DFT results

Formula  Symmetry  Case  Functional  Result
Ac2O3  P-3m1  at 8 GPa  HSE06 hybrid DFT  change in volume -6.678 %
HgZn3S3Te  P3m1, No. 156  -  r2SCAN meta-GGA  computed band gap 0.00 eV
In4AlSb4As  Imm2, No. 44  -  SevenNet-l3i5 (machine-learned potential)  lowest optical phonon at the zone centre (negative if imaginary) 29.17 cm⁻¹
Sc2Zr2FeRuCo2  I4mm  +2.4% biaxial strain in the (001) plane  HSE06 hybrid DFT  lowest optical phonon at the zone centre (negative if imaginary) 120.3 cm⁻¹